Calculated properties

CsKAgBiI4Br2 in I-4m2 by PBEsol (remark: doubtful: the cell and its end members may not have kept one structure) → ΔE_mix vs. F-43m CsKAgBiBr6 and F-43m CsKAgBiI6 3.060 meV/atom